DFT results

MnSn₂Te₄ (No. 12)
functional: r2SCAN+rVV10
D(EF) with spin-orbit interaction: 0.34 per eV per atom

K₂Nd₂IrO₇ (No. 167)
functional: r2SCAN
m* of holes parallel to the (001) plane: 10 m₀
c-axis hole effective mass: 20 m₀